Calculated properties

Within PBEsol ΔSCF on r²SCAN+rVV10 geometries, a surface Hf atom (bonded to 4 O and 2 F, and to Cl of the adsorbate; 1.1 Å below the adsorbate-free surface's top heavy atom) beside intact adsorbed Cl2 on fluorinated (001) surface of monoclinic HfO<sub>2</sub> with a bridging F coverage of 7.6 nm⁻² (coverage 0.95 per nm²) (remark: its lab check passed, but had no case like this; one of several forms of this termination; the surface is metastable, as it has a lower form; less sure for a transition metal in a compound) is found to have a XPS chemical shift of Hf 4f7/2 from the substrate component of 0.13 eV.